Simulation summary

With r2SCAN meta-GGA, we obtain for ordered Cd0.2Zn0.8S [R3m] a formation enthalpy of -0.94 eV/atom.
With HSE06 hybrid DFT, we obtain for ordered Cs0.4Li0.6At [C2/m] a formation enthalpy of -1.58 eV/atom.